Calculated properties

Compound; Symmetry; Case; Theory; Remark; Result
SrMnZrN₃; P2₁/m, monoclinic; -; r2SCAN; -; "DOS within ~0.4 eV of EF 0.247 states/eV per atom; degree of spin polarisation around EF 5.79 %; highest spin moment of any atom 2.133 Bohr magnetons"
Sn₃Ge₇C₂; Cm, monoclinic; silicon dopant on a tin site (site 1 of 3), 1 in 9; r2SCAN; -; "cell parameter a 14.33 Å; lattice parameter b 3.869 Å; unit-cell edge length c 9.474 Å; ⟨dNN⟩ (dopant site, 4-fold coordination) 2.400 Å; relative change in volume per atom -1.754 %"
Pt₃Cu; P4/mmm, tetragonal; (110) facet, 7.7 Å film; MEAM (force field); -; surface energy σ 2.1 J m-2
Ga₃PSb₂; P3m1, trigonal; -; WC; -; DOS within ~0.4 eV of EF 0.063 states/eV per atom
La₅Zn₄Al; P4/mmm, tetragonal; -; r2SCAN; -; mean atomic volume 27 Å³ per atom
Hf2ZrV2Se10; C2/m; sheet, 2 layers; r²SCAN+D3(BJ); -; work function Φ 5.9 eV
TaSn₂; I4/mcm, tetragonal; (101) facet, 4.3 Å film; HSE06; doubtful: it includes the strain energy of another functional's geometry; surface energy σ 1.0 J m-2
Ti₃Mo₂; -; (0001)-oriented film, about 9 Å thick ({111} on the underlying cubic axes), with Nb for the outermost Ti; MS0; -; DOS within ~0.2 eV of EF 1.199 states/eV per atom
CaMg5Cu2; Immm; (010) surface, 12.3 Å film; LDA; -; surface energy σ 0.9 J m-2
Tl₂Pd₃Se₄; Fmmm, orthorhombic; (001) facet, 12.0 Å film; LDA; -; IP 4.8 eV
Sr₂Sc₂O₅; C2/m, monoclinic; -; HSE06; -; "cell parameter a 11.53 Å; lattice parameter b 4.125 Å; unit-cell edge length c 6.098 Å"
Zr2ZnC; Cmcm; (001) surface, 6.8 Å film; AM05; -; work function Φ 3.2 eV